According to r2SCAN+rVV10, a T-phase (P42/nmc) HfO$_2$ (101) film with 6 layers of metal ions and vacuum on both sides (indexed on a 3.6 × 3.6 × 5.2 Å cell, bare, doped with 2 La for Hf and 1 O vacancy per 45 Å² cell, dopants in the outermost cation layer) (remark: not checked against measurements; the doped film is only metastable) has a mean effective coordination number (ECoN) of La of 6.3, an average La bond length of 2.419 angstrom, a mean net atomic charge of La from Bader analysis of 2.15 e, a nearest-neighbor La–La distance of 3.55 angstrom, a separation of the closest La–V_O pair of 4.12 angstrom and a change in bond vectors far from the dopant atoms (mean) of 0.02 angstrom.
At the r2SCAN+rVV10 level, a free-standing (101) film of 6 cation layers cut from tetragonal (P42/nmc) ZrO2 (indexed on a 3.6 × 3.6 × 5.2 Å cell, bare, doped with 1 La for Zr and 1 interstitial H per 45 Å² cell, dopants in the middle layers) (remark: not checked against measurements) shows a mean effective coordination number (ECoN) of La of 7.9, an average La bond length of 2.444 angstrom, a mean net atomic charge of La from Bader analysis of 2.15 e, a shortest interatomic distance between La and H of 2.99 angstrom and a change in bond vectors far from the dopant atoms (mean) of 0.13 angstrom.